Calculated properties

The (11-20) surface of NaInSe2 (space group R-3m) (4.0 Å film) was studied in MACE-MPA-0 (machine-learned potential), where its surface energy per unit area equals 0.20 J m⁻².

As measured, the (110) surface of GaP (F-43m) has a surface energy of 1.9 J/m² (zinc-blende, (110) face). The (110) surface of zinc-blende GaP (space group F-43m) (7.8 Å film) was studied in PET-MAD-S 1.6 (machine-learned potential), where its surface energy per unit area equals 0.88 J m⁻².